TiZn3 intermetallic (space group P63/mmc, #194)
functional: r²SCAN
formation energy: -0.22 eV per atom

La2SeF2Cl2 (space group R-3m, #166), isolated sheet, 2-layer stack
functional: HISS
calculated minimum direct band gap: 4.134 eV
hole conductivity effective mass (directional harmonic mean): 0.586 m0

Ta4Ir5 intermetallic (space group I4/mmm, #139)
functional: rVV10
remark: doubtful: it includes the strain energy of another functional's geometry
formation energy: -0.53 eV per atom

Zn2Ag3 (space group C2/m)
functional: HSE
calculated E_gap: 0.00 eV

Pd7Ni intermetallic (space group Fm-3m, #225), Pt on the Ni site (PtNi), 1 in every 4 substituted
functional: GGA-PBEsol
unit-cell parameter a: 7.697 angstrom
avg. dopant–NN distance (12 neighbors): 2.754 angstrom
ΔV_atom/V_atom: 0.818 %

antiperovskite Co3PdN, Cu on the Pd site (CuPd), 1 in every 8 substituted
functional: MACE-MPA-0 (machine-learned potential)
substitutional energy: 0.30 eV

gallium selenide GaSe, neutral antisite Se on the Ga sublattice (SeGa) in a sheet, 36-atom simulation cell
functional: r²SCAN
cell spin magnetic moment: 1 μ_B
maximum site-projected spin moment: 0.273 μ_B

calcium aluminum oxide Ca2Al2O5 (space group Fmmm, #69), In on the Al site (InAl) (4-fold site), 1 in every 8 substituted
functional: GGA-PBEsol
substitutional energy: 4.37 eV